Simulation summary

tetragonal K<sub>2</sub>Ag<sub>4</sub>CdF<sub>16</sub> (P422), (112) surface | r2SCAN | ionization energy 8.7 eV
cubic Ba<sub>2</sub>ZnTeO<sub>6</sub> (Fm-3m), (111) surface | r2SCAN+rVV10 | ionization energy 4.8 eV
cubic BaI<sub>2</sub> (Fm-3m), (111) surface | r2SCAN | ionization energy 6.5 eV
rhombohedral Pb<sub>2</sub>AsI (R-3m), (0001) surface | r2SCAN+rVV10 | ionization energy 4.8 eV
Cr2Se2S (Pbcn), (100) surface | r2SCAN+rVV10 | ionization energy 5.1 eV
orthorhombic BiPO<sub>4</sub> (Pnma), (101) surface | r2SCAN | ionization energy 6.2 eV
HgCdO2 (R-3m), (01-12) surface | r2SCAN+rVV10 | ionization energy 5.3 eV
cubic CaSc<sub>2</sub>O<sub>4</sub> (Fd-3m), (100) surface | r2SCAN | ionization energy 5.4 eV
Sr3C4Te (C2/m), (112) surface | r2SCAN+rVV10 | ionization energy 4.4 eV
tetragonal NaBaAlWO<sub>6</sub> (P4<sub>2</sub>/mmc), (112) surface | r2SCAN | ionization energy 6.2 eV
cubic Ba<sub>3</sub>WO<sub>6</sub> (Fm-3m), (311) surface | r2SCAN | ionization energy 4.2 eV
trigonal Cs<sub>3</sub>Sb<sub>2</sub>Br<sub>9</sub> (P-3m1), (0001) surface | r2SCAN | ionization energy 5.6 eV
Ge2TcO6 (Pnnm), (010) surface | r2SCAN | ionization energy 7.4 eV
orthorhombic SrO<sub>2</sub> (Immm), (201) surface | r2SCAN | ionization energy 4.0 eV
Cs2Mn3S4 (Ibam), (001) surface | r2SCAN | ionization energy 1.9 eV
tetragonal Ga<sub>2</sub>SnTe (I-42d), (110) surface | r2SCAN+rVV10 | ionization energy 4.6 eV
Li3AsO4 (Pmn21), (010) surface | r2SCAN | ionization energy 6.6 eV
hexagonal LiBeP (P6<sub>3</sub>/mmc), (0001) surface | r2SCAN | ionization energy 3.3 eV
orthorhombic Cu<sub>4</sub>SiTe<sub>4</sub> (P222<sub>1</sub>), (110) surface | r2SCAN | ionization energy 4.9 eV
orthorhombic KFeO<sub>2</sub> (Pbca), (102) surface | r2SCAN | ionization energy 2.8 eV
tetragonal BaFe<sub>2</sub>S<sub>4</sub> (P4/nbm), (100) surface | r2SCAN | ionization energy 5.7 eV
chalcopyrite MgSnSb<sub>2</sub>, (110) surface | r2SCAN+rVV10 | ionization energy 5.1 eV
monoclinic TeO<sub>2</sub> (P2<sub>1</sub>/c), (010) surface | r2SCAN+rVV10 | ionization energy 6.2 eV
monoclinic CaReSiO<sub>5</sub> (C2/c), (100) surface | r2SCAN | ionization energy 4.4 eV